Simulation summary

In₆SSe₅, 2D sheet, isotropic in-plane strain of -2.4% / HSE06@PBE (remark: doubtful) / ionization potential: 6.68 eV
Mg3ZnS3Se (Pmm2), -2% biaxial strain in the (001) plane / GGA-PBE / electron effective mass: 0.23 m_e
Al₂O₆SnZn (No. 164), biaxial ε_∥ = +2%, (0001) plane / PBE+D3(BJ) / energy relative to the unstrained cell: 7.591 meV/atom / mean in-plane stress, positive in tension: 5.048 GPa
GaYN2 (P-4m2) / GGA-PBE / density: 5.182 g/cm³ / mean distance to the nearest neighbour: 2.091 Å / lattice constant a: 3.500 Å / lattice constant c: 4.883 Å / mean distance from the Y site to its 4 nearest neighbours: 2.232 Å